Simulation summary

compound  space group  system  method  result
HgO2Zn (110)  #122  5.3-Å-thick slab  DFT-HSE06  electron affinity (EA) 4.13 eV
Fe4Sn2U (100)  #136  10.6-Å-thick slab  DFT (LDA)  density of states within about 0.2 eV of the Fermi energy 1.048 states/eV per atom; electron spin polarization in an energy window around EF -15.08 %; maximum site-projected spin moment 2.374 μ_B
CoGeRuTi  #216  -  PET-OMat-S (machine-learned potential)  formation energy -0.52 eV/atom
As4Nb5Pd4 (110)  #87  7.4-Å-thick slab  vdW-DF2  density of states within about 0.2 eV of the Fermi energy 0.489 states/eV per atom